- orthorhombic ordered Sr1.5Ca1.5NbO4 (Fmmm): PBEsol mean distance from Sr to its 6 nearest neighbours 2.408 Å
- CsRbAgBiBr6 (P4mm): PET-OMAD-S (machine-learned potential) (remark: doubtful: the cell and its end members may not have kept one structure) energy of mixing from Cs2AgBiBr6 and Rb2AgBiBr6 in the P4/mmm structure -2.452 meV/atom